Simulation summary

Formula & Space group & Case & Theory & Result \\
\hline
SnSe & - & two-dimensional (2D) nanosheet & PBEsol & theoretical minimum direct band gap 0.583 eV \\
TiMo$_{3}$S$_{4}$Se$_{4}$ & Pmm2, orthorhombic & +2% equibiaxial strain in (010) & r2SCAN+rVV10 & cell length a 3.328 Å; lattice parameter b 12.55 Å; unit-cell edge length c 5.799 Å; density ρ 5.346 g/cm3; ⟨d$_{NN}$⟩ 2.484 Å; shortest Mo nearest-neighbour distance 2.444 Å \\